DFT results

Q: What does HSE06 ΔSCF on r2SCAN+rVV10 geometries give for a Xe atom (no bond to the surface) of reacted XeF2 (split into Xe (with no bond to the surface) and 2 × F (on Si)) on bare Si(100) slab with p(2×2) dimer buckling (coverage = 0.85/nm2) (remark: not checked against measurements; other products may be lower)?
A: The ΔBE(Xe 3d5/2) vs. gas-phase XeF2 (reference Xe bonded to 2 F) is -4.48 eV.